Calculated properties

In2VO5 in Pna21 was studied in r2SCAN+U, where its saturation magnetisation μ_0M_s equals 0.12 T.
Within r2SCAN meta-GGA, orthorhombic MnRu5Al6 in Cmmm, orthorhombic is found to have a cell volume per atom of 13.4 Å³/atom.
Within r2SCAN meta-GGA, tetragonal Sr4MgFe2O6S2 in P-4m2, tetragonal is found to have a single-crystal elastic constant C11 of 166 GPa, a single-crystal elastic constant C12 of 74.9 GPa, a single-crystal elastic constant C13 of 52.5 GPa, a single-crystal elastic constant C33 of 132 GPa, a single-crystal elastic constant C44 of 51.3 GPa and a single-crystal elastic constant C66 of 68.6 GPa.
Within r2SCAN meta-GGA, hexagonal YAuIn in P63/mmc, hexagonal is found to have an average atomic basin volume of yttrium from Bader analysis of 15.4 Å^3, an average atomic basin volume of gold from Bader analysis of 28.7 Å^3 and an average atomic basin volume of indium from Bader analysis of 24.5 Å^3.
Within r2SCAN meta-GGA, orthorhombic MnRu in Pnma, orthorhombic is found to have a cell volume per atom of 13.5 Å³/atom.
Within r2SCAN meta-GGA, orthorhombic CaScGa in Pnma, orthorhombic is found to have an electron band mass of 0.35 m_0.
Within r2SCAN+rVV10, Sr3CrAs3 in Cmce is found to have a saturation magnetisation μ_0M_s of 0.18 T.
tetragonal Mg4CuGa in I422, tetragonal was studied in r2SCAN meta-GGA, where its single-crystal elastic constant C11 equals 70.4 GPa, its single-crystal elastic constant C12 equals 58.6 GPa, its single-crystal elastic constant C13 equals 41.2 GPa, its single-crystal elastic constant C33 equals 88.5 GPa, its single-crystal elastic constant C44 equals 34.1 GPa and its single-crystal elastic constant C66 equals 26.4 GPa.
Ca5Rh2Sn in I4/mcm was studied in r2SCAN meta-GGA, where its Fermi-level DOS projected onto Ca 3d orbitals (per eV per Ca atom) equals 0.19, its Fermi-level DOS projected onto Rh 4d orbitals (per eV per Rh atom) equals 0.41, its Fermi-level DOS projected onto Sn 5s orbitals (per eV per Sn atom) equals 0.015 and its Fermi-level DOS projected onto Sn 5p orbitals (per eV per Sn atom) equals 0.15.
hexagonal ZrTiSbP in P63mc, hexagonal was studied in r2SCAN meta-GGA, where its real part of the dielectric constant at a wavelength of 633 nm equals 4.9 and its dielectric loss factor ε″ at 633 nm wavelength equals 18.
Within r2SCAN meta-GGA, tetragonal Sc3Ru2Rh in P4/mmm, tetragonal is found to have a n(Sc 3d) per atom summed over filled states of 1.8, a mean energy of the filled scandium 3d states measured from the Fermi level of -1.96 eV, a n(Ru 4d) per atom summed over filled states of 7.6, a mean energy of the filled ruthenium 4d states measured from the Fermi level of -1.70 eV, a n(Rh 4d) per atom summed over filled states of 8.4 and a mean energy of the filled rhodium 4d states measured from the Fermi level of -2.41 eV.
orthorhombic V2SiO5 in Fddd, orthorhombic was studied in r2SCAN+U, where its conduction-band density-of-states effective mass equals 19 m_0, its effective conduction band density of states (300 K) equals 2e+21 cm⁻³, its energy offset of the next same-spin conduction band equals 0.00 eV, its m_h* equals 2.2 m_0, its hole density-of-states effective mass equals 2.1 m_0 and its N_v at room temperature equals 7.5e+19 cm⁻³.